Simulation summary

Crystal & Space group & Case & Method & G [GPa] & Modulus of elasticity in tension [GPa] \\
\hline
Tl2I4O3 & Cm & no spin & r2SCAN+rVV10 & 7.2 & 18.9 \\
Al8C3N4 & R-3m & - & r2SCAN & 115.6 & 287 \\
InRbSiS4 & I222 & - & r2SCAN+rVV10 & 11.6 & 28.9 \\
ordered Cs0.5Rb0.5N3 & P4/mbm & - & r2SCAN & 8 & 21 \\
AlKTe2 & I4/mcm & - & r2SCAN+rVV10 & 16 & 39.2 \\
MoSiP & P4/nmm & - & r2SCAN & 95.9 & 246 \\
KOCN & R3m & - & r2SCAN & 3.3 & 9.3 \\
MgLi4P2 & R3m & - & r2SCAN & 42 & 99 \\
CaIn3P3 & P3m1 & - & r2SCAN & 37 & 93 \\
ScLiF4 & P2/c & - & r2SCAN & 28.2 & 71.4 \\
GaNaTe2 & I4/mcm & - & r2SCAN+rVV10 & 10.4 & 27.7 \\
Cs3P2F12I & R-3c & - & r2SCAN+rVV10 & 3.3 & 9.2 \\
Zn2SrN2 & P-3m1 & - & r2SCAN+rVV10 & 86 & 209 \\
Cu4La3P4O2 & I4/mmm & - & r2SCAN & 50 & 127 \\
V3Mg2CN4 & R-3m & - & r2SCAN & 178 & 430 \\
VNaO3 & Ama2 & - & r2SCAN & 13.9 & 34.8 \\
TaUFrO6 & P21 & - & r2SCAN & 56 & 138 \\
InPd2Na & I4/mmm & - & r2SCAN & 36 & 95 \\
GaCsS2-mC16 & - & - & r2SCAN+rVV10 & 9.1 & 23.4 \\
Ti3Ba4GeO12 & R3m & - & r2SCAN & 70 & 178 \\
B20 CoSi & P213 & - & r2SCAN & 132.5 & 337 \\
Mo2TbNaO8 & I-4 & - & r2SCAN & 40.6 & 105 \\
BeCs3IBr4 & I4/mcm & - & r2SCAN+rVV10 & 7.1 & 18.1 \\
Cu2MgCaAs2 & Pnnm & - & r2SCAN & 35 & 90.4 \\